Computed values

AgZnAsO4 (space group I-4) was studied in PBEsol, where its electron effective mass equals 0.33 m0.